DFT results

TiSn₂S₄Se₂ [P3m1], neutral Va(Se) (next to 3 Ti), 36-atom supercell by r2SCAN+D3(BJ) → largest local spin magnetic moment μ_spin 0.583 Bohr magnetons
H₂P₂ZrO₆ [P3̄m1], freestanding sheet, layer count 2 by PET-OMat-S+D3(BJ) (machine-learned potential) → cleaving energy 0.4 J m⁻²
Cd₂Zn₂Se₃Te [Cm], (0 1 0) slab, 6.3 Å thin film by r2SCAN → calculated Eg^dir 2.263 eV
TaNb2 [Fmmm], (001) surface, 21.1 Å film by PET-OMat-S (machine-learned potential) → surface formation energy 1.9 J m⁻²
ZnGe₂SiTe₂ [R3m], freestanding sheet, 1-layer slab by PBE+D3(BJ) (remark: doubtful) → DOS within ~0.2 eV of EF 0.247 states/eV per atom
PdNiGe₂ [Pmn2₁] by PBE → ΔHf -0.3 eV atom⁻¹
PdPb₂ [I4/mcm], Pt(Pd), 1/8 substitution by SevenNet-0 (machine-learned potential) → energy of substitution 0.2 eV
LiGaSe₂ (lithium gallium selenide) [R3m], neutral Seᵢ, 28-atom supercell by PBE → greatest distance moved by any host atom 1.080 Å
In3Ga2AlP6 [C2] by SevenNet-l3i5 (machine-learned potential) → ΔHf -0.4 eV atom⁻¹
Mo3Te5Se, sheet by PBEsol → calculated bandgap energy 1.1 eV
GaAlN2 [P3m1], (11-20) surface, 4.7 Å film by vdW-DF → calculated bandgap energy 1.7 eV
Heusler Ru₂FeSn, (1 1 0) slab, 8.7 Å thin film by PBEsol → surface formation energy 2.1 J m⁻²
alpha-quartz SiO2 [P3221], (0001) surface, 5.4 Å film by HSE06@PBE → electron affinity (EA) 4.3 eV [observed: SiO2 (phase not stated): electron affinity = 0.9 eV]
Zr₂O₂STe [P2₁], (1 0 0) slab, 5.8 Å thin film by HSE06@PBE → calculated Eg^dir 2.075 eV
GaAlB₂N₄ [P3m1], (112̄0) slab, 7.2 Å thin film by PBE → electron affinity (EA) 3.0 eV
HfWN₂ [P6̄m2], (112̄0) slab, 8.8 Å thin film by PBE → DOS within ~0.2 eV of EF 0.471 states/eV per atom
β-beryllium oxide, neutral Va(Be), 32-atom supercell by LDA → total spin magnetic moment of the cell 2 Bohr magnetons, largest local spin magnetic moment μ_spin 0.256 Bohr magnetons
Y₂ScInN₄ [R3̄m], (112̄0) slab, 5.0 Å thin film by PBEsol → electron affinity (EA) 2.7 eV
K₃P (potassium phosphide) [P6₃/mmc], (0001) slab, 10.1 Å thin film by PBE → average nearest-neighbor distance ⟨dNN⟩ 3.360 Å, film thickness (nucleus to nucleus) 8.556 Å, closest atom–atom distance 3.300 Å
CdZrCSe [P3m1], (11-20) surface, 6.0 Å film by r2SCAN → electron affinity (EA) 2.3 eV
Cu₂Bi₂Al₂S₃Cl₈ [P6₃/m], Sn(Bi), 1/4 substitution by LDA (remark: doubtful) → total spin magnetic moment of the cell 0.186 Bohr magnetons, largest local spin magnetic moment μ_spin 0.045 Bohr magnetons
Bi₂O₂Se (bismuth oxyselenide) [I4/mmm] by PBE → elastic constant C44 7.85 GPa, Poisson's ratio (Hill) 0.360 [observed: Poisson's ratio = 0.36]
LaTaO4 [P2/c] by r2SCAN+D3(BJ)-ATM → ΔHf -3.5 eV atom⁻¹
Ru₅Si₃ [Pbam] by LDA → a-axis lattice constant 5.184 Å, unit-cell parameter b 9.729 Å, c 3.995 Å, density 9.719 g/cm3, average nearest-neighbor distance ⟨dNN⟩ 2.411 Å, closest atom–atom distance 2.359 Å